First-principles data

According to HSE06 on r2SCAN geometries, an O atom (of a hydroxyl; neighbours In at 2.20 Å (which has 6 O), In at 2.20 Å (7 O), In at 2.48 Å (6 O); H at 0.989 Å; 0.99 Å from the defect) at interstitial H (charge +1; as a hydroxyl; nearest metals In at 2.5 Å, In at 2.6 Å, Ga at 2.6 Å, In at 3.0 Å and In at 3.3 Å) in amorphous In-Ga oxide (In:Ga = 2:1) (remark: such values missed their lab check; a learned potential made the glass) has a quadrupole coupling C_Q of ¹⁷O of -5.02 MHz and a field-gradient asymmetry η of 0.56.